Calculated properties

Crystal	Symmetry	Functional	Result
Pb3ZrTi2O9	Cm	r2SCAN	elastic stiffness C46 -5.3 GPa
Li2Al2SeS3	C2	r2SCAN	elastic stiffness C44 28.9 GPa; elastic stiffness C55 20.2 GPa; elastic stiffness C66 34.4 GPa; elastic stiffness C15 -12.3 GPa; elastic stiffness C25 5.7 GPa; elastic stiffness C35 9.2 GPa
Y3Pt2AuZn3	P-62m	r2SCAN	elastic stiffness C11 149 GPa; elastic stiffness C12 78.5 GPa; elastic stiffness C13 90.7 GPa; elastic stiffness C33 134 GPa; elastic stiffness C44 41.3 GPa
Pr(NH2SO3)3·2H2O	P-1	r²SCAN+rVV10	elastic stiffness C11 61.8 GPa; elastic stiffness C12 10.5 GPa; elastic stiffness C13 20.3 GPa; elastic stiffness C22 38.8 GPa; elastic stiffness C23 23.1 GPa; elastic stiffness C33 69.2 GPa
C12H26Br2CaN6O8	P-1	r²SCAN+rVV10	elastic stiffness C24 -2.1 GPa; elastic stiffness C25 -1.7 GPa; elastic stiffness C26 2.7 GPa; elastic stiffness C34 -7.9 GPa; elastic stiffness C35 -3.2 GPa; elastic stiffness C36 0.9 GPa
Ga5As3S3	Pmm2	r2SCAN	elastic stiffness C44 29.1 GPa; elastic stiffness C55 43.0 GPa; elastic stiffness C66 15.2 GPa
AgNbSe2	P63/mmc	r2SCAN	elastic stiffness C11 126 GPa; elastic stiffness C12 30.3 GPa; elastic stiffness C13 49.4 GPa; elastic stiffness C33 255 GPa; elastic stiffness C44 7.1 GPa
BiCuTe2	Pnma	r²SCAN+rVV10	elastic stiffness C44 23.9 GPa; elastic stiffness C55 16.5 GPa; elastic stiffness C66 19.1 GPa
ScNi6P4	P-6m2	r2SCAN	elastic stiffness C11 284 GPa; elastic stiffness C12 146 GPa; elastic stiffness C13 136 GPa; elastic stiffness C33 298 GPa; elastic stiffness C44 66.4 GPa
C18H26CuN4O8S2	P-1	r²SCAN+rVV10	elastic stiffness C44 12.1 GPa; elastic stiffness C55 9.2 GPa; elastic stiffness C66 4.7 GPa; elastic stiffness C14 -2.3 GPa; elastic stiffness C15 0.3 GPa; elastic stiffness C16 0.0 GPa
Lu2FeB6	Pbam	r2SCAN	elastic stiffness C11 514 GPa; elastic stiffness C12 65.1 GPa; elastic stiffness C13 90.1 GPa; elastic stiffness C22 534 GPa; elastic stiffness C23 78.3 GPa; elastic stiffness C33 404 GPa
LaAuIn	Imm2	r2SCAN	elastic stiffness C11 140 GPa; elastic stiffness C12 39.4 GPa; elastic stiffness C13 70.0 GPa; elastic stiffness C22 98.3 GPa; elastic stiffness C23 42.9 GPa; elastic stiffness C33 127 GPa